ordered In0.5Al0.5P0.5As0.5 in Pmm2 by PBEsol -> bulk modulus 70 GPa
intermetallic MgNiAgIn in F-43m by MACE-MPA-0 (machine-learned potential) -> lowest optical phonon at the zone centre (negative if imaginary) 92.27 cm⁻¹
Nb2TiSnS8 in P-1 by rVV10 -> volume 21.4 Å³/atom
tantalum iridium boride (TaIr2B4) in Immm by r2SCAN -> lowest optical phonon at the zone centre (negative if imaginary) 64.95 cm⁻¹
titanium cobalt silicide (TiCoSi) in P-62m, -1.2% uniaxial strain along [11-20] by r2SCAN -> lowest optical phonon at the zone centre (negative if imaginary) 101.4 cm⁻¹
Zn4AsPN6 in Cm, +1% biaxial strain in the (010) plane by MVS -> calculated smallest direct gap 3.119 eV
TiN (titanium nitride) in P-62m by GFN1-xTB (tight binding) -> lowest optical phonon at the zone centre (negative if imaginary) 157.3 cm⁻¹
Mg3CdO4 in P-43m by r2SCAN -> hole mass (harmonic mean over directions) 1.506 m_e